Formula  Symmetry  System  Functional  Remark  Result
Ni(iPr-amd)2 adsorbed on Ni/Si-terminated NiSi(111) precovered with 2.6 H per nm²  -  1.54 nm² cell, iPr-amd: N,N'-diisopropylacetamidinate  optB88-vdW//rev-vdW-DF2  the same calculation in rev-vdW-DF2 missed its lab check on clean surfaces; the surface itself rearranges; the layer rearranges into a higher form than its reference, and a lower one may exist  adsorption energy (negative values indicate binding) -3.13 eV
TaAs  I41md, #109  suspended 0.8 nm diameter [110]-oriented nanowire, 14-atom Ta7As7 repeat unit  DFT (r2SCAN)  partly reconstructed from the ideal cut  broadened density of states at the Fermi level (E_F in the band gap) 0.124 states/(eV atom)
bare W(110)  -  WCl5 adsorbed on a full inhibitor layer of acetic acid (bound by AcOH → C2H3O2* + ½ H2; 7.4 per nm²), 1.48 nm² cell  rev-vdW-DF2//r2SCAN+rVV10  not checked against measurements; the adsorbed precursor is ionized, so this holds only at about one per cell  molecular ΔE_ads (negative for binding) -1.11 eV
gas-phase reaction ReO3Me → ReO2Me + O  -  -  PBE0-D3(BJ)  -  reactant Re-O distance to the leaving group 1.690 Å; total Wiberg-Mayer bond order to the leaving ligand 1.61; relaxed force constant of the dissociating bond 923 N/m; net charge on the dissociating ligand in the undissociated reactant from Bader analysis -0.83 e; vertical electronic dissociation energy (unrelaxed fragments) 687 kJ/mol
clean Cu(111) surface  -  reaction [C2F3O2]* + Hf(NMe2)4 → NMe2* + [C2F3O2]Hf(NMe2)3* (Hf(NMe2)4 = tetrakis(dimethylamido)hafnium) at a full inhibitor layer of CF3COOH (bound by CF3COOH → C2O2F3* + ½ H2; 6.1 per nm²), cell footprint 1.48 nm², gas pressure set to 10 Pa  transition-state theory on r2SCAN+rVV10  not checked against measurements; a lower path may exist; from a constrained structure, not a true saddle; the adsorbed precursor is ionized, so this holds only at about one per cell; the final products' energy is unknown; with estimated vibrations  log10 of the site-normalized net reaction rate in s⁻¹ at 150 °C, with competing channels neglected -50.6; log10 of the site-normalized net reaction rate in s⁻¹ at 250 °C, with competing channels neglected -42.0; log10 of the site-normalized net reaction rate in s⁻¹ at 350 °C, with competing channels neglected -36.1
iridium cluster (n = 2) on a bare alpha-phase MoO3(010) substrate  -  most stable 3D or vertical isomer  r2SCAN+rVV10  an atom lies within the surface  shortest Ir-Ir internuclear distance in the cluster 2.31 Å; d_min(O_surf) 1.85 Å; q_B(cluster) 1.38 e; net Hirshfeld spin moment of the cluster 0.0 μB; adhesion energy relative to the free cluster frozen in its supported geometry (positive = bound) 3.40 eV
ZnO  -  V_Zn–In_Zn complex, charge 0, spin 1/2, about C1 symmetry, nucleus: Zn with 4 O at 1.92 to 2.01 Å, 2.01 Å from the atom with the most spin  r2SCAN on HSE06 geometries  -  ⁶⁷Zn quadrupolar coupling constant C_Q 11.1 MHz; N↑ − N↓ in the atom's Voronoi cell 0.014 electrons
free-standing (10-11) film of 8 cation layers cut from hexagonal (P-3m1) La2O3  -  indices defined for lattice constants 3.9, 3.9, 6.1 Å, nothing adsorbed  one-shot HSE06 on r2SCAN+rVV10 orbitals and geometries  not checked against measurements; the k-mesh can miss a band edge  electron affinity E_vac − E_C (bulk E_C, avg. of both faces) -2.41 eV
initially bare Si(111), with adatoms and rest atoms (2×2), after adsorbing 10.4 H per nm²  -  1.53 nm² cell  HSE06//r2SCAN+rVV10  a rebuilt layer, which a real surface needn't reach; r2SCAN+rVV10 missed its lab check on level shifts  E_vac(modified) − E_vac(unmodified), each relative to the potential deep in the slab -0.18 eV
GaMe3 adsorbed on fluorinated bixbyite Y2O3(111), with 3.1 bridging F per nm²  -  adsorbed without dissociation, 0.52/nm²  HSE06-D3//r2SCAN+rVV10  not checked against measurements  E_ads (negative for stable adsorption) -1.99 eV
amorphous multicomponent oxide with In, Ga and Zn cations in a mole ratio of 10:1:1  -  In atom (bonded to 6 O at 2.09 to 2.28 Å), quenched structure 4, no defects  r2SCAN with semicore states  such values missed their lab check, which had only other elements; a learned potential made the glass  ¹¹⁵In NMR quadrupolar coupling parameter C_Q 192 MHz
a-Ga-Zn-O (cation ratio Ga:Zn = 1:2)  -  Zn atom (neighbours O at 1.94, 1.95, 1.98 and 2.17 Å; nearest metal Ga at 3.01 Å; 5.29 Å from the defect) at an O vacancy holding one H (charge 0; as H on metal; the missing O was bonded to 2 Ga and 1 Zn; nearest metals Zn at 1.9 Å, Ga at 2.0 Å, Ga at 2.0 Å, Zn at 2.5 Å and Ga at 3.3 Å)  LAK on r2SCAN geometries  not checked against measurements; a learned potential made the glass; it may ionize in a larger cell; the isotropic part lacks core polarization; this form is never the stable one in HSE06  ⁶⁷Zn Fermi contact coupling constant 28.7 MHz; ⁶⁷Zn hyperfine tensor eigenvalue closest to zero 27.5 MHz; ⁶⁷Zn hyperfine coupling A_yy (intermediate-magnitude principal value) 28.3 MHz; ⁶⁷Zn hyperfine principal value (largest in magnitude) 30.2 MHz
gas-phase dissociative electron attachment e⁻ + Hdmae → (CH3)2NCHCH2OH + H⁻  -  parent molecule: 2-dimethylaminoethanol  B2GP-PLYP-D3(BJ)//ωB97X-D3(BJ)  not checked against measurements  0 K thermochemical limit for the reaction 3.29 eV
(11-20) 180° domain wall in wurtzite Al0.750Sc0.250N  -  {11-20} inversion domain boundary, 240 sites, one random draw of the alloy disorder  r2SCAN+rVV10  -  mean Al bond length in the bulk-like region of a domain 1.907 Å; mean Sc bond length in the bulk-like region of a domain 2.062 Å; l_av(Al), domain wall 1.903 Å; l_av(Sc), domain wall 2.058 Å
gas-phase reaction AlMe2(tBu) → AlHMe2 + Me2C=CH2  -  -  PBE0-D3(BJ)  not checked against measurements  enthalpy of reaction at 298 K 96.4 kJ/mol; entropy change of the reaction at 298 K and 1 bar 154 J/(mol K)
Langmuir–Hinshelwood step cyclo[C(CHC)CHCCHCHCH](a) + O(a) → cyclo[C(CHC)CCCHCHCH](a) + OH(a) over Ru(0001)  -  -  rev-vdW-DF2  a much lower path may exist  C-H bond length in the transition state (breaking bond) 1.56 Å; H-O bond length in the transition state (forming bond) 1.38 Å; TS imaginary mode frequency with a frozen slab (absolute value) 1484 cm-1; q_Bader(ads) at the TS -1.60 e; zero-point energy contribution to the forward activation barrier -0.12 eV